mBEEF predicts that Pt4SeS3O16 (Imm2) (remark: doubtful: it includes the strain energy of another functional's geometry) has an enthalpy of mixing ΔH<sub>mix</sub> from the Cmcm end members PtSeO<sub>4</sub> and PtSO<sub>4</sub> of 1.243 meV atom⁻¹.